Calculated properties

[r2SCAN shifted to the HSE06 gap] Y3CuSiS7 in P63: static index of refraction (electronic only) = 2.56, electronic dielectric constant = 6.54, refractive index at 589 nm = 2.70, optical birefringence (λ → ∞) = 0.070, Δn at 589 nm = 0.094, Vd = 14
[r2SCAN shifted to the HSE06 gap] RbSr2NbO5 in Immm: static index of refraction (electronic only) = 1.94, electronic dielectric constant = 3.76, refractive index at 589 nm = 1.99, optical birefringence (λ → ∞) = 0.075, Δn at 589 nm = 0.081, Vd = 28
[r2SCAN+rVV10 shifted to the HSE06 gap] Rb2PaI5Br in I4mm: static index of refraction (electronic only) = 1.84, electronic dielectric constant = 3.38, refractive index at 589 nm = 1.88, optical birefringence (λ → ∞) = 0.013, Δn at 589 nm = 0.015, Vd = 29
[r2SCAN+rVV10 shifted to the HSE06 gap] indium monotelluride (InTe) in P-6m2: static index of refraction (electronic only) = 2.99, electronic dielectric constant = 8.96, refractive index at 589 nm = 3.48, optical birefringence (λ → ∞) = 0.128, Δn at 589 nm = 0.074, direct absorption edge (α = 1 μm⁻¹) = 1.27 eV
[r2SCAN shifted to the HSE06 gap] BaCuSF in P4/nmm: static index of refraction (electronic only) = 2.22, electronic dielectric constant = 4.92, refractive index at 589 nm = 2.33, optical birefringence (λ → ∞) = 0.124, Δn at 589 nm = 0.172, Vd = 13
[r2SCAN+rVV10 shifted to the HSE06 gap] GaAlS3 in P21/m: static index of refraction (electronic only) = 2.34, electronic dielectric constant = 5.46, refractive index at 589 nm = 2.44, optical birefringence (λ → ∞) = 0.083, Δn at 589 nm = 0.094, Vd = 18
[r2SCAN shifted to the HSE06 gap] BaHg2ZnF8 in P2/m: static index of refraction (electronic only) = 1.63, electronic dielectric constant = 2.66, refractive index at 589 nm = 1.65, optical birefringence (λ → ∞) = 0.053, Δn at 589 nm = 0.058, Vd = 41
[r2SCAN+rVV10 shifted to the HSE06 gap] (ClO2)GeF5 in C2221: static index of refraction (electronic only) = 1.61, electronic dielectric constant = 2.61, refractive index at 589 nm = 1.65, optical birefringence (λ → ∞) = 0.201, Δn at 589 nm = 0.225, Vd = 21
[r2SCAN shifted to the HSE06 gap] LiTaSiO5 in C2/c: static index of refraction (electronic only) = 1.82, electronic dielectric constant = 3.33, refractive index at 589 nm = 1.86, optical birefringence (λ → ∞) = 0.086, Δn at 589 nm = 0.094, Vd = 37
[r2SCAN+rVV10 shifted to the HSE06 gap] AuNpCl6 in P-1: static index of refraction (electronic only) = 2.11, electronic dielectric constant = 4.44, refractive index at 589 nm = 2.37, optical birefringence (λ → ∞) = 0.244, Δn at 589 nm = 0.477, direct absorption edge (α = 1 μm⁻¹) = 1.98 eV
[r2SCAN shifted to the HSE06 gap] Li2NdPmSe4 in P2/m: static index of refraction (electronic only) = 2.51, electronic dielectric constant = 6.28, refractive index at 589 nm = 2.72, optical birefringence (λ → ∞) = 0.109, Δn at 589 nm = 0.144, direct absorption edge (α = 1 μm⁻¹) = 3.08 eV
[r2SCAN+U shifted to the HSE06 gap] Cs2LiNiF6 in C2/m: static index of refraction (electronic only) = 1.55, electronic dielectric constant = 2.40, refractive index at 589 nm = 1.57, optical birefringence (λ → ∞) = 0.052, Δn at 589 nm = 0.057, Vd = 39
[r2SCAN shifted to the HSE06 gap] Li3Ce2AgSe6 in C2/m: static index of refraction (electronic only) = 2.94, electronic dielectric constant = 8.67, refractive index at 589 nm = 2.46, optical birefringence (λ → ∞) = 0.279, Δn at 589 nm = 0.810, direct absorption edge (α = 1 μm⁻¹) = 1.52 eV
[r2SCAN+rVV10 shifted to the HSE06 gap] Pb4Te2SeS in P2/m: static index of refraction (electronic only) = 4.29, electronic dielectric constant = 18.4, refractive index at 589 nm = 6.40, optical birefringence (λ → ∞) = 0.032, Δn at 589 nm = 0.317, direct absorption edge (α = 1 μm⁻¹) = 1.22 eV
[r2SCAN+U shifted to the HSE06 gap] MgUF5 in C2/c: static index of refraction (electronic only) = 1.51, electronic dielectric constant = 2.29, refractive index at 589 nm = 1.54, optical birefringence (λ → ∞) = 0.010, Δn at 589 nm = 0.011, direct absorption edge (α = 1 μm⁻¹) = 3.20 eV
[r2SCAN+U shifted to the HSE06 gap] V2(HPO4)3(PO4) in P1: static index of refraction (electronic only) = 2.03, electronic dielectric constant = 4.11, refractive index at 589 nm = 2.20, optical birefringence (λ → ∞) = 0.152, Δn at 589 nm = 0.202, direct absorption edge (α = 1 μm⁻¹) = 2.39 eV
[r2SCAN shifted to the HSE06 gap with spin–orbit coupling] NH4PbCl3 in R3: static index of refraction (electronic only) = 1.88, electronic dielectric constant = 3.54, refractive index at 589 nm = 1.99, optical birefringence (λ → ∞) = 0.061, Δn at 589 nm = 0.086, direct absorption edge (α = 1 μm⁻¹) = 2.62 eV
[r2SCAN shifted to the HSE06 gap] CaSn2O5 in Cmcm: static index of refraction (electronic only) = 1.86, electronic dielectric constant = 3.45, refractive index at 589 nm = 1.90, optical birefringence (λ → ∞) = 0.036, Δn at 589 nm = 0.040, Vd = 28
[r2SCAN+rVV10 shifted to the HSE06 gap] C2H8N5O3P in P21/c: static index of refraction (electronic only) = 1.63, electronic dielectric constant = 2.66, refractive index at 589 nm = 1.65, optical birefringence (λ → ∞) = 0.248, Δn at 589 nm = 0.264, Vd = 44
[r2SCAN shifted to the HSE06 gap] Zn4MnSe5 in Cm: static index of refraction (electronic only) = 2.44, electronic dielectric constant = 5.97, refractive index at 589 nm = 2.61, optical birefringence (λ → ∞) = 0.010, Δn at 589 nm = 0.012, direct absorption edge (α = 1 μm⁻¹) = 2.59 eV
[r2SCAN+rVV10 shifted to the HSE06 gap] C6H12N10O3 in P-1: static index of refraction (electronic only) = 1.66, electronic dielectric constant = 2.77, refractive index at 589 nm = 1.69, optical birefringence (λ → ∞) = 0.299, Δn at 589 nm = 0.321, Vd = 39
[r2SCAN shifted to the HSE06 gap] Bi2Mg4O9 in P-3c1: static index of refraction (electronic only) = 2.06, electronic dielectric constant = 4.26, refractive index at 589 nm = 2.17, optical birefringence (λ → ∞) = 0.086, Δn at 589 nm = 0.099, Vd = 11
[r2SCAN+rVV10 shifted to the HSE06 gap] C4H9FNO3P in P212121: static index of refraction (electronic only) = 1.59, electronic dielectric constant = 2.52, refractive index at 589 nm = 1.60, optical birefringence (λ → ∞) = 0.012, Δn at 589 nm = 0.012, Vd = 76
[r2SCAN+rVV10 shifted to the HSE06 gap] ThNAt in P4/nmm: static index of refraction (electronic only) = 2.48, electronic dielectric constant = 6.14, refractive index at 589 nm = 2.60, optical birefringence (λ → ∞) = 0.121, Δn at 589 nm = 0.140, Vd = 17